Al<sub>2</sub>TeSe<sub>2</sub> [I4<sub>1</sub>md, no. 109], vacant Te site by r2SCAN+rVV10 with HSE06 band edges (remark: further charges may be stable) -> spectral width of the emission at T = 300 K (h⁺ capture, initial q = -1) 0.40 eV